{"compound": "FeCoAs2", "space_group": "Pmn21", "system": "-2.4% biaxial strain in the (001) plane", "method": "GGA-PBEsol", "theoretical Eg [eV]": 0.00}
{"compound": "rutile titanium(IV) oxide", "experiment": "band gap = 3.05 eV (rutile, 298 K)", "method": "PW91", "theoretical Eg [eV]": 1.83}